First-principles data

crystal	space group	case	functional	remark	result
Hf<sub>3</sub>TiSe<sub>5</sub>Te<sub>3</sub>	P3m1, #156	-	rVV10	-	C33 43.40 GPa; C44 11.74 GPa; ν<sub>H</sub> 0.239
Ca<sub>2</sub>Pd<sub>2</sub>TeSeO<sub>12</sub>	C2, #5	-	SevenNet-l3i5 (machine-learned potential)	-	isotropic shear modulus μ (Hill approximation) 42.25 GPa; Hill Young's modulus E<sub>H</sub> 109.9 GPa; highest Γ-point phonon frequency of the simulation cell 647.1 1/cm; mixing energy relative to CaPdSeO<sub>6</sub> and CaPdTeO<sub>6</sub> in the P312 structure 0.562 meV per atom; ν<sub>H</sub> 0.301; longitudinal wave velocity of the polycrystalline aggregate 5.553 km/s
Y2Ga2Se	R-3m	(11-20) surface, 8.2 Å film	WC	-	electronic density of states near the Fermi level (within about 0.2 eV) 0.543 states/eV per atom
SnGe11	Pmm2	neutral Ge vacancy (site 2 of 7), 24-atom cell	r2SCAN	-	mean outward displacement of first-shell atoms from the defect site -0.429 Å; maximum host-atom displacement 1.405 Å
In<sub>3</sub>Ga<sub>2</sub>AlSb<sub>6</sub>	P-4m2, #115	lead replacing indium (site 2 of 2), 1 in 6	r2SCAN	-	calculated ε(lowest unoccupied) − ε(highest occupied) 0.000 eV
magnesium indium selenide(101) surface	I-42m, #121	20.7 Å film	PBEsol	-	ionization potential (IP) 5.83 eV
RuZn3	-	(100) film, about 7 Å thick, with Li for the outermost Zn	r2SCAN	-	calculated energy gap 0.00 eV
cubic perovskite strontium ferrate(IV)	Pm-3m, #221	barium replacing strontium, 1 in 7	r2SCAN+rVV10	doubtful: it includes the strain energy of another functional's geometry	substitution energy 0.48 eV
Al<sub>4</sub>Co	C2/m, #12	-	r2SCAN	-	electronic density of states near the Fermi level (within about 0.4 eV) 0.307 states/eV per atom
Hf<sub>2</sub>Sn<sub>3</sub>Se<sub>10</sub>	C2/m, #12	nanosheet, 1 layer	HSE06+D3(BJ)	doubtful: it includes the strain energy of another functional's geometry	enthalpy of formation -0.65 eV atom⁻¹
In4Se3S	-	neutral In vacancy (site 8 of 8) in a sheet, 32-atom cell	r2SCAN	doubtful	ionization potential (IP) 5.94 eV
In<sub>2</sub>Al(001) surface	C2/c, #15	6.7 Å film	HSE06	-	electron work function 4.07 eV
K2SnZrSe4	P2/m	-	HSE06	-	calculated widest band gap in the vicinity of the Fermi level 0.378 eV; calculated ε(lowest unoccupied) − ε(highest occupied) 0.378 eV
LaPd<sub>4</sub>Ag<sub>2</sub>	I4/mmm, #139	neutral silver-on-palladium antisite defect, 28-atom cell, from the pure elements	PBEsol	-	formation enthalpy 0.26 eV
HfTiZn<sub>2</sub>	P4/mmm, #123	-	WC	-	calculated ε(lowest unoccupied) − ε(highest occupied) 0.000 eV
Au<sub>3</sub>Ag<sub>2</sub>In	Pmmn, #59	-	WC	-	electronic density of states near the Fermi level (within about 0.4 eV) 0.274 states/eV per atom